Computed values

r2SCAN + Landauer transport gives high-Σ asymmetric grain boundary in fcc Ir (Σ75, 52.2°, planes (3 -4 0)/(2 -11 10)) with interstitial C (site 145 of 160, sorted from most to least stable with an ML potential, 0.9 solute atoms nm⁻²) (remark: this method missed its lab check on pure metals' clean boundaries; it moved off that site as it relaxed) a specific resistance added to the clean boundary's of 0.031 fΩ m², a specific resistance of 0.618 fΩ m², a mean electron reflection probability (incident from the (3 -4 0) grain) of 55.9 %, a mean electron reflection probability (incident from the (2 -11 10) grain) of 55.2 % and a Landauer conductance per area of 0.8992 ×10¹⁵ S/m².